Simulation summary

RPBE ΔSCF on r2SCAN+rVV10 geometries run on clean (0001) surface of cobalt, surface Co atom (bonded to 9 Co, and to Cl and Ti of the adsorbate; 0.2 Å above the adsorbate-free surface's top heavy atom) beside the adsorbed product of the step TiCl4 → TiCl3* + Cl*, coverage 1.19 per nm² (remark: its lab check passed, but had no case like this; its calibration, in a metal, may not carry over; the product may have lower forms; about the mean of a spin-split line) finished: binding energy of the Co 2p3/2 photoemission line (zero at the Fermi level, calibrated using one measured line) = 778.11 eV